First-principles data

| Crystal | Case | Method | Remark | Segregation energy E_seg, referenced to the lowest-energy site in bulk Mo (negative means segregation is favorable) [eV] |
|---|---|---|---|---|
| carbon interstitial at the asymmetric Σ33 grain boundary (2̄ 1̄3 5)/(3̄ 3̄ 2) in body-centered cubic molybdenum, 33.6° misorientation | MLIP stability rank 48/76 (rank 1 most stable), solute coverage 0.72 atoms/nm² | r2SCAN | not checked against measurements | -0.64 |